Computed values

Task: estimate the AMSET (on r2SCAN's bands) result for β-calcium metasilicate [P1̄, no. 2].
Answer: photodiode electron mobility μ_n 43.1 cm²/(V s) and photodiode hole mobility μ_h 1.1 cm²/(V s)

Task: estimate the r2SCAN+rVV10 result for the trigonal CBTS(0001) surface [P3₁21, no. 152] (remark: may be polar).
Answer: E_surf 0.85 J m-2

Task: estimate the DD-r2SCANH with spin-orbit coupling result for BaBi2O4 [C2/m].
Answer: calculated E_g 4.73 eV

Q: What does DFT-r2SCAN give for V2Si2O7 [Fd-3m]?
A: The cell volume per atom is 8.6 Å^3/atom.

Task: estimate the DFT-r2SCAN result for the (221) surface of Pt3Al [Pm-3m].
Answer: E_surf 1.97 J m-2

Q: What does DFT-r2SCAN give for the cubic Fe₂Sc(331) surface [Fd3̄m, no. 227]?
A: The work function φ is 3.47 eV.

Task: estimate the DFT-r2SCAN result for orthorhombic RhSrGe₂ [Cmcm, no. 63].
Answer: magnetic moment per atom 0.00 μB per atom

Task: estimate the AMSET without the carriers' screening of phonons (r2SCAN's bands fitted to HSE06's, with spin-orbit coupling) result for monoclinic Cu₂Sr₄O₇ [C2/m, no. 12] (temperature: 900, bands: hse06, carriers: electrons, doping: 19).
Answer: μ_n at 900 K from AMSET 1 cm²/(V s), second-best-axis μ_n at 900 K computed with AMSET 0.0 cm²/(V s), Fröhlich scattering fraction for electrons in the impurity-free crystal at 900 K 97 %, polar optical phonon scattering rate of electrons in the pure crystal at 900 K 1014.0 per ps, electron drift mobility μ computed using AMSET at a carrier density of 10¹⁹ cm⁻³ and 900 K 1 cm²/(V s) and AMSET n-type conductivity at 900 K for n = 10¹⁹ cm⁻³ 1 S/cm